Simulation summary

At the r2SCAN+rVV10 level, Cs3YNp2Se6 (C2/m) shows a theoretical energy gap including spin-orbit interaction of 0.48 eV.
According to GW (G0W0@r2SCAN), LaO3 (Cmcm, No. 63) has a theoretical energy gap including spin-orbit interaction of 1.58 eV.
According to HSE06, a random alloy of Ba0.75Sr2.25GeO (Pnma, No. 62) has a theoretical energy gap including spin-orbit interaction of 0.59 eV and a theoretical bowing parameter b of the energy gap of 0.42 eV.
According to r2SCAN, MgIrF6 (magnesium iridium fluoride) (P312, No. 149) has a theoretical energy gap including spin-orbit interaction of 0.75 eV.
According to r2SCAN, IrO6SrTe (P-31c, No. 163) has a theoretical energy gap including spin-orbit interaction of 0.44 eV.
At the HSE06 level, Co3Cr3O16Te2 (Cm, No. 8) shows a theoretical energy gap including spin-orbit interaction of 1.31 eV.
At the r2SCAN level, Ba2LaIr3O12 (R-3m) shows a theoretical energy gap including spin-orbit interaction of 0.17 eV.
At the r2SCAN+rVV10 level, Rb2Nd2NpS6 (rubidium neodymium neptunium sulfide) (C2/m, No. 12) (remark: 4f levels left out) shows a theoretical energy gap including spin-orbit interaction of 1.34 eV.